Calculations on SO₂ adsorption on Si(100)-2×1 with a single H on each atom of every dimer (coverage 0.85 per nm², intact) with RPBE-D3//r2SCAN+rVV10 (remark: not checked against measurements; at best metastable, as a reacted form is lower in r2SCAN+rVV10) yield an adsorption energy (negative if bound) of -0.21 eV. With transition-state theory on ωB97M-V//r2SCAN+rVV10, we obtain for bis(ethylcyclopentadienyl)ruthenium adsorbed on a full inhibitor layer of (diethylamino)trimethylsilane (bound by SiMe3(NEt2) + H* → SiC3H9* + C4H11N; 2.8 per nm²), less one molecule per cell, on amorphous SiO₂ with 4.1 OH/nm² (1.45 nm² cell, gas at 10 Pa) (remark: not checked against measurements; one patch of a glass that a learned potential made; the slab has a lower form; with estimated vibrations) a log10(equilibrium coverage) of the molecularly adsorbed species at 250 °C, as a fraction of sites and with reactions neglected of -6.2. With rev-vdW-DF2 with spin-orbit coupling, we obtain for a vertical stack of 4 MoSe₂ monolayers arranged as AbA CaC AbA BaB (sites lettered from the bottom, anions in capitals) (remark: not checked against measurements) an absolute Γ-point VBM position (referenced to the vacuum above) of -5.244 eV, a VBM weight on layer 1 from the bottom of 8 %, a VBM weight on layer 2 from the bottom of 35 %, a VBM weight on layer 3 from the bottom of 45 %, a VBM weight on layer 4 from the bottom of 12 % and a conduction band edge at a fraction 0.56 of the path from Γ to K with respect to the vacuum level above the slab of -4.324 eV. Calculations on the reaction [C5H7O2]* + HfCp2Cl2 → Cl* + [C5H7O2]Hf(C5H5)2Cl* (HfCp2Cl2 = dichlorobis(cyclopentadienyl)hafnium) at a full inhibitor layer of acetylacetone (enol) (bound by Hacac + OH* → C5H7O2* + H2O; 3.3 per nm²), less one molecule per cell, on amorphous HfO₂ with 6.7 OH/nm² (1.19 nm² cell, gas at 10 Pa) with transition-state theory on ωB97M-V//r2SCAN+rVV10 (remark: not checked against measurements; one patch of a glass that a learned potential made; the product can fall back, so it assumes a further step that takes 1 s; with estimated vibrations) yield a log10 of net reaction events per site per second at 150 °C, disregarding competing reactions of -12.2, a log10 of net reaction events per site per second at 250 °C, disregarding competing reactions of -12.5 and a log10 of net reaction events per site per second at 350 °C, disregarding competing reactions of -12.6. With rev-vdW-DF2, we obtain for the surface reaction of acac ligands with adsorbed NH₃ to adsorbed Hacac and NH₂ on Co(0001) (Hacac: acetylacetone (enol), acac: acetylacetonate) a breaking N-H bond distance at the TS of 1.43 Å, a forming O-H bond distance at the TS of 1.13 Å, an imaginary frequency of the transition state (magnitude, rigid slab) of 558 1/cm, a transition-state net Bader charge of the adsorbate of -1.19 e and a zero-point energy contribution to the forward activation barrier of -0.16 eV. With optB88-vdW//rev-vdW-DF2, we obtain for the reaction Ru(Me-amd)* → Ru* + Me-amd* on Ru(10-15) (Me-amd: N,N'-dimethylacetamidinate) (remark: the same calculation in rev-vdW-DF2 missed its lab check; no saddle was found on the path) a barrier along the proposed path, relative to the adsorbed reactant of 0.22 eV. Calculations on the gas-phase dissociative electron attachment e⁻ + GaMe2(OH) → GaMe2 + OH⁻ with ωB97M-V//ωB97X-D3(BJ) (remark: not checked against measurements) yield a thermodynamic energy threshold E_thr at 0 K of 2.94 eV. Calculations on the gas-phase dissociative electron attachment e⁻ + CH2Ph → C7H6 (SMILES [CH]c1ccccc1) + H⁻ (parent molecule: benzyl radical) with CCSD(T)//ωB97X-D3(BJ) (remark: not checked against measurements; a ground state's spin is unsure) yield a thermodynamic energy threshold E_thr at 0 K of 3.99 eV. With ωB97M-V//ωB97X-D3(BJ), we obtain for the pre-reactive complex of the abstraction MoO₂F₂ + SiH₃ → MoO₂F + SiH₃F in the gas phase (doublet) (remark: not checked against measurements) an enthalpy change from the free reactants at 298 K of -17.1 kJ mol⁻¹. Calculations on the reaction Ti(HN(CH3)2)Cp(NH)* → TiCp(NH)* + HN(CH3)2* on N/Ti-terminated TiN(100) with RPBE//rev-vdW-DF2 (remark: this method puts whole depositions too far uphill) yield a surface reaction energy ΔE, each adsorbate in its own cell of -0.38 eV. Calculations on an isolated pair of neutral Xe and Au atoms (lowest electronic state found, classical scattering by the repulsive part of the potential, by centre-of-mass energy) with scalar-relativistic CCSD(T) (remark: not checked against measurements; less sure, as one determinant describes the pair poorly) yield a transport cross section at 1000 eV of 2.31 Å² and a transport cross section at 3000 eV of 1.29 Å². Calculations on an O atom (bonded to 1 In and 3 Zn; 3.74 Å from the defect) at interstitial H (charge -1; as a hydroxyl; nearest metals Zn at 2.4 Å, Zn at 2.4 Å, Zn at 2.6 Å, In at 2.9 Å and In at 3.0 Å) in amorphous multicomponent oxide with In, Ga and Zn cations in a mole ratio of 2:1:2 with LAK on r2SCAN geometries (remark: such values missed their lab check; a learned potential made the glass; it may ionize in a larger cell; metals trap two of the electrons, and in HSE06 such forms are almost never as stable as charge +1; includes a lasting rearrangement of the glass) yield a C_Q (e²qQ/h) of ¹⁷O of -2.30 MHz. Calculations on vacant O site near the junction of Si₄O₅N₂ with the (001) surface of Si (4.7 Å into the amorphous Si4O5N2 from interface 1, total charge 0, reaction: among the atoms of Si-Si + H2O, a step that breaks O-H and forms Si-H) with RPBE (remark: one path at one site in one model; may include a change elsewhere in the stack; not checked against measurements) yield an energy of the final state relative to the initial state of -2.78 eV. Calculations on Bi on Pt's site at the coherent twin boundary on (111) in platinum [No. 225] with r²SCAN yield a bismuth Bader net charge at the nearest site to the fault plane of 1.05 e, a nearest-neighbor distance of Bi on the site nearest the fault plane of 2.838 Å, a Bader charge of Bi far from the fault of 1.07 e, a nearest-neighbor distance of Bi far from the fault of 2.827 Å and a relaxation volume at a bulk-like site far from the fault plane of 8.3 Å3. With RPBE//r2SCAN+rVV10, we obtain for the reaction Hf(NEtMe)4 → Hf(NEtMe)3* + NEtMe* (Hf(NEtMe)4 = tetrakis(ethylmethylamido)hafnium) on Cu (100), bare (1.01 nm² cell) (remark: r2SCAN+rVV10 missed its lab check on barriers; crowded by its periodic images) an energy barrier with respect to the adsorbed state of 0.76 eV and a transition-state level, with the zero of energy at the separated reactants of 2.44 eV. With scalar-relativistic PBE0, we obtain for a single gas-phase pair of neutral Ar and Rh atoms (lowest electronic state found, relative to the separate atoms) (remark: not checked against measurements) an energy relative to the separated atoms at R = 1.2 Å of 46.48 eV, an energy relative to the separated atoms at R = 1.3 Å of 30.46 eV, an energy relative to the separated atoms at R = 1.4 Å of 19.98 eV, an energy relative to the separated atoms at R = 1.5 Å of 13.05 eV, an energy relative to the separated atoms at R = 1.6 Å of 8.473 eV and an energy relative to the separated atoms at R = 1.8 Å of 3.230 eV. Calculations on the reaction Ti(CH3CH(CH3)O)4* → Ti(CH3CH(CH3)O)3(CH3C(CH3)O)* + H* on Si-terminated C49-TiSi2(021) (axes a < c < b) with harmonic transition-state theory on optB88-vdW//rev-vdW-DF2 (remark: the same calculation in rev-vdW-DF2 missed its lab check on barriers) yield a log10(kf/s⁻¹) at 200 °C of 0.8, a log10(kf/s⁻¹) at 300 °C of 2.9, a log10(kf/s⁻¹) at 400 °C of 4.4, a log10 of the site-normalized backward rate constant in s⁻¹ at unit coverages, 300 °C of -1.0 and a common logarithm of the reaction probability per molecule striking the surface from the gas at 300 °C of -1.4. Calculations on a N interstitial defect in IGZO [No. 10] (with its cations ordered, net spin 2 μB at charge +1 and 1 μB at charge 0, in a metastable form at charge +1) with r2SCAN + one-dimensional multiphonon theory with HSE06 coupling (remark: one charge is never the lowest (negative U); other routes probably dominate; such values missed their lab check badly, and real capture can be far faster) yield a direct multiphonon electron capture cross-section at 300 K, charge state +1 of 2.3e-15 cm² and a direct NMP hole capture cross section, 300 K, charge state 0 of 7.9e-18 cm². With r2SCAN+rVV10, we obtain for lanthanum-doped Hf₀.₅Zr₀.₅O₂ in the polar Pca2_1 phase, La on 12.5% of cation sites with compensating V_O on 3.12% of O sites ((111) film at 0% biaxial strain, one quasi-random Hf14Zr14La4O62 cell) (remark: not checked against measurements) a mean static k value at fixed strain of 27.8, an out-of-plane static relative permittivity of the film, strain-clamped of 26.5, an ε∞ (mean) of 4.80, an ε11^S (static, a = long axis) of 24.5, a static dielectric constant along b at fixed strain of 26.1 and an ε33^S (static, polar axis c) of 32.8. With B2GP-PLYP-D3(BJ)//ωB97X-D3(BJ), we obtain for the gas-phase dissociative electron attachment e⁻ + Co(MeCp)(CO)2 → Co(MeCp)(CO)⁻ + CO (remark: not checked against measurements; the double hybrid and the other functionals disagree) a thermodynamic energy threshold E_thr at 0 K of 2.34 eV. With r²SCAN, we obtain for a Ga atom (with a share of the trapped electrons; neighbours O at 1.98, 1.99 and 2.20 Å; nearest metal Ga at 2.96 Å; 1.98 Å from the defect) at interstitial H (charge -1; as a hydroxyl; nearest metals Ga at 2.0 Å, Ga at 2.5 Å, Ga at 2.5 Å, Ga at 3.1 Å and Ga at 3.7 Å) in am-Ga₂O₃ (remark: such values missed their lab check; a learned potential made the glass; metals trap two of the electrons, and in HSE06 such forms are almost never as stable as charge +1) a ⁷¹Ga NMR quadrupolar coupling parameter C_Q of 32.9 MHz and a η (EFG) of 0.80. Calculations on a vacuum-separated ZrO₂ (101) slab containing 6 cation planes and constructed from the non-centrosymmetric orthorhombic structure (space group Pca2_1) (polar axis c, with 1 × (F⁻ added on the positive face and O replaced by F on the negative face) per 37 Å² cell) with r2SCAN+rVV10 (remark: not checked against measurements; the k-mesh can miss a band edge) yield an electron affinity E_vac − EC (bulk EC, surface with positive bound polarization charge) of 2.56 eV and an electron affinity from the bulk CBM at the negative polar surface of 3.33 eV. Calculations on the reaction cyclo[CH(SiCl)CHCHCHCH]* → (Cp)* + SiCl* on Si-terminated tetragonal MoSi2(112) with r2SCAN+rVV10//rev-vdW-DF2 (remark: not checked against measurements; the surface itself rearranges) yield a surface reaction energy ΔE, each adsorbate in its own cell of 0.35 eV. With rev-vdW-DF2, we obtain for SiF₂(CH₃)₂* on W(110) a ΔZPE_ads of 0 eV, a net Bader charge of the adsorbate of -0.08 e, a ΔΦ upon adsorption (1 adsorbate per 1.14 nm²) of -0.46 eV and a wavenumber of the stiffest harmonic adsorbate mode of 3025 1/cm. With r2SCAN+rVV10, we obtain for Mg-Nb co-doped h-BN-like GaN (8.33% Mg, 4.17% Nb of cation sites), constrained to be planar (stress-free, one quasi-random Ga42Mg4Nb2N48 cell) a volume/cation of 22.45 Å3 and a c/a lattice parameter ratio of 1.399. Calculations on the reaction SiCl3N(CH3)2* → SiCl2N(CH3)2* + Cl* on Si-terminated ZrSi2(021) (axes c < a < b) with RPBE//rev-vdW-DF2 (remark: not checked against measurements) yield a surface reaction energy ΔE, each adsorbate in its own cell of -1.00 eV. With harmonic transition-state theory on rev-vdW-DF2, we obtain for H abstraction from adsorbed BHOC(CH₃)(CHC(CH₃)(O)), giving BOC(CH₃)(CHC(CH₃)(O))* + H*, on Mo(110) (remark: this method missed its lab check on barriers) a log10(kf/s⁻¹) at 200 °C of 11.0, a log10(kf/s⁻¹) at 300 °C of 11.5, a log10(kf/s⁻¹) at 400 °C of 11.8 and a log10 of the site-normalized backward rate constant in s⁻¹ at unit coverages, 300 °C of 11.1. Calculations on the gas-phase dissociative electron attachment e⁻ + ZnCl(dmae) → Zn(dmae) + Cl⁻ (dmae: 2-dimethylaminoethoxo) with B2GP-PLYP-D3(BJ)//ωB97X-D3(BJ) (remark: not checked against measurements) yield a thermodynamic energy threshold E_thr at 0 K of 1.16 eV. Calculations on interstitial H in amorphous In2O3 (180-atom sample no. 6) with DD-PBE0 + transition-state theory with r2SCAN prefactors (remark: a learned potential made the glass; the activation energy is too high, to judge by measurements) yield a log₁₀ Dq (cm² s⁻¹), q = +1, at 100 °C of -19.4, a log₁₀ Dq (cm² s⁻¹), q = +1, at 200 °C of -15.7, a log₁₀ Dq (cm² s⁻¹), q = +1, at 300 °C of -13.2 and a log₁₀ Dq (cm² s⁻¹), q = +1, at 400 °C of -11.4. Calculations on the reaction CF3COOH → O2CCF3* + H* on amorphous Al₂O₃ with 7.2 OH/nm² (1.11 nm² cell) with ωB97M-V//r2SCAN+rVV10 (remark: r2SCAN+rVV10 missed its lab check on barriers; one patch of a glass that a learned potential made; other bonds change too; the slab has a lower form) yield an energy barrier with respect to the adsorbed state of 0.09 eV and a transition-state level, with the zero of energy at the separated reactants of -1.19 eV. With r2SCAN+rVV10, we obtain for an inhibitor layer of trimethoxy(propyl)silane (bound by Si(nPr)(OMe)3 + H* → SiC5H13O2* + CH4O) on Cu2O(100) with 5.6 bridging OH per nm² (a model of copper's native oxide) (1.43 nm² cell) (remark: this method missed its lab check on layers' densities and losses; this layer may not form) a saturation coverage, until sites run out or further molecules gain over 0.5 eV less than the first of 2.1 molecules per nm². With ωB97M-V//ωB97X-D3(BJ), we obtain for the ZrI + O⁺ dissociation channel of isolated ZrOI⁺ (remark: not checked against measurements; a ground state's spin is unsure) a dissociation energy (T = 0 K) of 14.51 eV.